Simulation summary

P21/c phase of ZrO2, on a (011) polar-phase template at -2% epitaxial strain, each phase in its own minimum-energy orientation / LDA (remark: not checked against measurements) / energy above the polar Pca2_1 film: -27.0 meV per formula unit
HfO2:Sc (Pca2₁, 6.25% cation-site substitution, 1.56% of O sites vacant for charge balance), in-plane lattice fixed to the polar phase's (001) plane at -1% biaxial strain, most stable orientation of this phase, one Hf30Sc2O63 special quasirandom structure / HSE06 on r2SCAN+rVV10 geometries (remark: not checked against measurements) / energy above the polar Pca2_1 film: 0.0 meV per formula unit
ZrO2:Mg (Pca2₁, 6.25% cation-site substitution, 3.12% of O sites vacant for charge balance), in-plane lattice fixed to the polar phase's (111) plane at 0% biaxial strain, most stable orientation of this phase, one Zr30Mg2O62 special quasirandom structure / r2SCAN (remark: not checked against measurements) / energy above the polar Pca2_1 film: -1.3 meV per formula unit